{"compound": "WSTe", "space_group": "P-3m1, No. 164", "method": "hybrid DFT (HSE06)", "calculated band-gap energy [eV]": 0.64}